{"compound": "F on O's site in amorphous In-Ga-Zn oxide (In:Ga:Zn = 2:1:1)", "system": "mean over sites", "method": "HISS", "remark": "a learned potential made the glass; not checked against measurements; some sites trap no further electrons; some of its traps are shallow in r2SCAN, and may ionise in a larger cell", "transition level ε(-/+) measured down from the CBM [eV]": -0.59}
{"compound": "AlN(10-10), with one NH2 on each top Al and one H on each top N", "system": "band of the rock of NH2 bonded to Al (2 modes per cell) at the reacting site before the step N-H* + SiMe3(NMe2) → N-SiMe3* + HNMe2, 0.9 nm² cell", "method": "rev-vdW-DF2", "remark": "not checked against measurements; less sure, as it couples to atoms that were held", "IR band intensity per simulation cell (electric field along the surface normal) [km/mol]": 0.6}
{"compound": "polar orthorhombic (Pca21) Hf0.5Zr0.5O2 with Pb on 9.38% of the cation sites and compensating vacancies on 4.69% of the O sites", "system": "stress-free, one quasi-random Zr15Hf14Pb3O61 cell, uniform polarization reversal with oxygen crossing the cation planes, through Pbcm", "method": "r²SCAN+rVV10", "remark": "this method missed its lab check; real films switch at far lower fields", "homogeneous-switching coercive field from the path's steepest slope, forward [MV/cm]": 13.7, "intrinsic coercive field for backward switching, from the steepest slope of the energy path [MV/cm]": 14.6}
{"compound": "SiOCH model surface of methylated a-SiO2 (2.8 Si-CH3/nm², 1.4 OH/nm²)", "system": "reaction O-[C4H12NSi]* + Ru(EtCp)2 → O-Ru(EtCp)* + [C4H12NSi]EtCp (Ru(EtCp)2 = bis(ethylcyclopentadienyl)ruthenium) at a full inhibitor layer of bis(dimethylamino)dimethylsilane (bound by SiMe2(NMe2)2 + H* → SiC4H12N* + C2H7N; 0.7 per nm²), slab cell with a surface area of 1.45 nm²", "method": "r²SCAN+rVV10", "remark": "not checked against measurements; a higher saddle may lie on the way; from a constrained structure, not a true saddle; one patch of a glass that a learned potential made; the slab may have a lower form", "ETS relative to the separated reactants [eV]": 3.15, "reaction barrier from the adsorbed state [eV]": 3.91}
{"compound": "wurtzite zinc oxide", "system": "nearest-neighbor H_i–Mg_Zn pair, q = +1, point group Cs", "method": "PBEsol at r²SCAN's lattice", "hydrogen–oxygen bond distance in the defect center [Å]": 0.981, "d(H···O) from the defect H to the closest acceptor it faces [Å]": 2.578, "average distance between the defect Mg atom and 4 neighboring O atoms [Å]": 1.972}
{"compound": "CH2C(C)CH(ads) → CH2CCH(ads) + C(ads) on Ru(10-11)", "method": "rev-vdW-DF2", "remark": "this method missed its lab check", "activation energy from the adsorbed reactant [eV]": 1.17}
{"compound": "interstitial H near the interface of SiO2 on Si(110)", "system": "5.2 Å into the amorphous SiO2 from interface 2, bonded to 1 O at charge +1, bonded to 1 Si at charge -1", "method": "HISS", "remark": "one site in one model; shallow levels aren't counted; its depth differs with its charge", "thermodynamically stable charge state across the entire band gap of Si [e]": 1}
{"compound": "Si–O cleavage by H3PO4 at Si(OH)2-O in the Si(OH)2O(SiH2O) ring (strained-SiO2 cluster model, aqueous)", "system": "3 additional explicit water molecules, 1 M etchant, associative pathway, not the lowest path found", "method": "ωB97M-V/C-PCM//B3LYP-D4", "remark": "this method missed its lab check", "ΔG‡(25 °C, largest rise from reactants or any earlier minimum) [kJ mol⁻¹]": 52.4}
{"compound": "amorphous oxide with a metal composition of In:Ga:Zn = 1:3:6", "system": "O atom (bonded to 1 Ga and 3 Zn; 3.24 Å from the defect) at an O vacancy (charge +2; the missing O was bonded to 1 In and 3 Zn; nearest metals Zn at 2.2 Å, In at 2.4 Å, Zn at 2.8 Å, Ga at 3.0 Å and Zn at 3.0 Å)", "method": "LAK on r²SCAN geometries", "remark": "such values missed their lab check; a learned potential made the glass", "¹⁷O quadrupole coupling C_Q (eQV_zz/h) [MHz]": 2.33}
{"compound": "clean Si(001)-2×1 with rebonded SB steps", "system": "reaction Si2H6(g) → Si2H5* + H* (dissociative adsorption) at two neighbouring rebonded atoms at a step's foot (bare Si and bare Si), 4.73 nm² cell", "method": "rev-vdW-DF2//r²SCAN+rVV10", "remark": "r2SCAN+rVV10 missed its lab check on barriers; the steps were kept buckled, though a level form with spins is lower in some methods", "ETS relative to separated reactants [eV]": -0.46}
{"compound": "SiH4 oxidative addition at Ir(Me-amd)(CO) forming IrH(Me-amd)(SiH3)(CO) in the gas phase", "system": "Me-amd: N,N'-dimethylacetamidinate", "method": "ωB97X-D3(BJ)", "r(Si···H) in the product (cleaved bond) [Å]": 2.18, "Si–H Mayer bond order in the product (broken bond)": 0.18, "interatomic distance R(Ir-Si) of the newly created bond in the product [Å]": 2.29, "Mayer bond order (MBO) of the newly formed Ir–Si bond in the product": 1.08, "interatomic distance R(Ir-H) of the newly created bond in the product [Å]": 1.59, "Mayer bond order (MBO) of the newly formed Ir–H bond in the product": 0.81}
{"compound": "perovskite compound SrTiO3", "system": "(001) film clamped to the lattice of SrMoO3, space group Ima2, pseudocubic axes a ≤ b", "method": "PBEsol on r²SCAN+rVV10 geometries", "remark": "not checked against measurements", "mean Z*aa(O) [e]": -2.97, "mean Born charge of oxygen in the b direction [e]": -2.97, "avg. O Born effective charge (BEC, cc component) [e]": -3.22}
{"compound": "gas-phase reaction YCl3 → YCl2 + Cl", "method": "PBE0-D3(BJ)", "interatomic distance from yttrium to the chlorine atom of the leaving ligand in the reactant [Å]": 2.431, "sum of Wiberg-Mayer bond orders to the leaving ligand": 0.94, "inverse compliance constant of the breaking bond [N/m]": 194, "atoms-in-molecules (AIM) charge on the leaving ligand in the reactant [e]": -0.72, "unrelaxed electronic dissociation energy [kJ mol⁻¹]": 514}
{"compound": "gas-phase dissociation Pt(MeCp)Me2⁺ → PtMe2 + MeCp⁺", "method": "ωB97M-V//ωB97X-D3(BJ)", "remark": "not checked against measurements; a ground state's spin is unsure", "ΔE of dissociation at 0 K [eV]": 3.62}
{"compound": "t-ZrO2:Sr (P42/nmc) with 3.12% Sr on the cation sublattice and 1.56% charge-compensating V_O on the O sublattice", "system": "epitaxially strained to the (111) plane of the polar phase at -2% biaxial strain, in its own lowest-energy orientation, single Zr31SrO63 SQS", "method": "HSE06 on r²SCAN+rVV10 geometries", "remark": "not checked against measurements", "HOMO offset relative to the polar Pca2_1 film, with levels aligned at the anions [eV]": -0.08, "ΔE_CBM vs polar Pca21 film (anion alignment) [eV]": 0.44}
{"compound": "monoclinic zirconia", "system": "point defect Sr_Zr, most favourable atomic arrangement for each defect charge", "method": "DD-r²SCAN", "remark": "not checked against measurements", "lowest principal value of the force dipole tensor at defect charge q = -2, Fermi level at the top of the valence band (positive when it dilates the crystal) [eV]": 11.2, "middle eigenvalue of the elastic dipole tensor, charge state -2, EF at the valence band maximum (positive for lattice expansion) [eV]": 18.1, "elastic dipole tensor, max. principal value (q = -2, EF at VBM, > 0 for expansion) [eV]": 25.9}